Simulation summary

## amorphous InGaZnO4 (cooled at 3 K/ps), O atom (bonded to 1 In and 3 Ga; 2.95 Å from the defect) at interstitial H (charge -1; as H on metal; nearest metals Ga at 1.6 Å, In at 2.1 Å, Zn at 2.6 Å, Zn at 3.2 Å and Zn at 3.3 Å)
r2SCAN results
remark: such values missed their lab check; a learned potential made the glass; usually not the lowest form at this charge; includes a lasting rearrangement of the glass
nuclear quadrupole coupling constant C_Q of ¹⁷O: -3.46 MHz
EFG asymmetry parameter η: 0.55